Computed values

[LDA] Ga3Ta2 [P4/m], Hg(Ga) defect (next to 4 Ga and 8 Ta), 1 in 18 (remark: doubtful: it includes the strain energy of another functional's geometry): substitution energy = 0.05 eV
[PBE] TiHfSi4 (110) surface [F222], 8.4 Å film: density of states within about 0.2 eV of the Fermi level = 0.578 states/eV per atom
[PET-MAD-S 1.6 (machine-learned potential)] NbSiAs [P4/nmm]: formation energy = -0.64 eV/atom
[PET-MAD-S 1.6 (machine-learned potential)] PtIrSi2 [Pmn2_1]: bulk modulus = 180 GPa